Simulation summary

Ru vacancy in a stack of amorphous Al2O3 between Ru(0001) electrodes, electrode site coordinated to 12 Ru, 4.2 Å in from interface 1, density per area 10.5×10¹³ cm⁻² / HSE (remark: one site in one model; run without spin; only its sign was checked against measurements) / change in electron barrier height, ΔΦ_B,n (positive = higher EWF): 0.00 eV
interstitial H in a stack of amorphous ZrO2 between TiN(001) electrodes with 5.2 more O per nm², 2.7 Å inside the electrode from interface 1, 8.6×10¹³ per cm² / LAK (remark: one site in one model; only its sign was checked against measurements) / change in electron barrier height, ΔΦ_B,n (positive = higher EWF): -0.04 eV
Ge_Hf defect in a Mo(110)/monoclinic HfO₂(010)/Mo(110) capacitor (O excess of 5.6 nm⁻²), interface 1, 2.8 Å from the electrode's outermost plane, site with 7 O neighbours, 9.4×10¹³ per cm² / r²SCAN (remark: one site in one model; includes another atom's leaving its site; another form of the defect shifts it differently; only its sign was checked against measurements) / change in electron barrier height, ΔΦ_B,n (positive = higher EWF): 0.37 eV
Nb on Hf's site in a stack of monoclinic HfO2(010) between TiN(001) electrodes with 7.5 more O per nm², 3.0 Å from the electrode's outer plane at interface 1, at a site bonded to 7 O, 9.4×10¹³ per cm² / LAK (remark: one site in one model; only its sign was checked against measurements) / change in electron barrier height, ΔΦ_B,n (positive = higher EWF): -0.10 eV
Cl interstitial in a metal–insulator–metal stack of amorphous HfO₂ with Ru(0001) electrodes, distance to the outermost electrode plane 1.8 Å, interface 1, sheet density 10.5×10¹³ cm⁻² / r²SCAN (remark: one site in one model; only its sign was checked against measurements) / change in electron barrier height, ΔΦ_B,n (positive = higher EWF): 0.04 eV